DFT results

According to r²SCAN, the recoil ejection of HfF from the surface of reconstructed bare monoclinic HfO2(001) with 0.9 nm⁻² of O sites then each taken by 2 F (kick along the outward normal to the group HfF as a whole with ligands that it shared with its neighbours, which has 5 Hf-O and 1 F-Hf bonds to the surface and whose Hf lies 1.20 Å below the highest atom, 1.06 nm² cell at 0 K) has a mean Bader charge of the O bonded to it (before the kick) of -1.28 e.

At the r²SCAN level, the recoil ejection of ZrBr2 from the surface of monoclinic ZrO2(-111), initially bare, with O replaced by 2 Br at 5.3 per nm² (kick along the outward normal to the group ZrBr2 as a whole, which has 2 Zr-O and 2 Zr-Br bonds to the surface and whose Zr lies 1.93 Å below the highest atom, 1.33 nm² cell at 0 K) shows a mean Bader charge of the O bonded to it (before the kick) of -1.29 e.